First-principles data

amorphous Si3N4 with 4.3 NH2 and 4.3 NH per 100 Å² versus amorphous SiO2 with 4.1 OH per 100 Å², initial uptake of MoCl5 after the inhibitor (dimethylamino)trimethylsilane (100 Pa; a layer with a one-molecule gap in each cell wherever it stays), precursor at 10 Pa by transition-state theory on optB88-vdW//r2SCAN+rVV10 (no better than guessing on published processes) (remark: r2SCAN+rVV10 missed its lab check on sticking probabilities; first steps on ideal surfaces, not a film's selectivity; one patch of a glass that a learned potential made; the slab has a lower form; this approach missed its lab check on selectivity) -> difference in log10 uptake rate between Si3N4 and SiO2 (250 °C, first minus second) 5.6